DFT results

[PBEsol] C1 O6 Ti2 (C222) (remark: doubtful: the cell and its end members may not have kept one structure): energy of mixing from TiO2 and CO2 in the P6222 structure = -109.0 meV/atom